First-principles data

WMoZrO8 (Cm)
functional: HSE12s
calculated direct gap Eg,dir: 4.473 eV

BiFe2SbO8 (Immm)
functional: HSE12s
remark: doubtful: the gap is so narrow that the bands may be crossed or inverted
calculated direct gap Eg,dir: 0.355 eV

gahnite (zinc aluminate), +3% shear strain between [001] and [110]
functional: r²SCAN
calculated direct gap Eg,dir: 4.641 eV

InAl3BP5 (R3m), on the lattice of InAl3BAs5
functional: HSE
calculated direct gap Eg,dir: 0.967 eV
median energy of optical transitions: 5.210 eV